Computed values

formula; system; method; remark; calculated mean energy of the second-lowest majority-spin Ge p level in the gap (above the valence band edge) [eV]; calculated bottom of the second-lowest majority-spin Ge p level in the gap (above the valence band edge) [eV]; calculated top of the second-lowest majority-spin Ge p level in the gap (above the valence band edge) [eV]; filling of the second-lowest majority-spin Ge p level in the gap [%]; share on Ge of the second-lowest majority-spin Ge p level in the gap [%]
cubic BN (F-43m) with Ge at 1.56% of the N positions and a dopant density of 1.3 × 10²¹ /cm³; periodic array of neutral dopants, at the undoped r2SCAN lattice, site symmetry 3m, no spin-orbit coupling; HSE06 on r²SCAN geometries; "not checked against measurements; another form is close in energy, and other methods may prefer it"; 1.84; 1.72; 2.01; 100; 33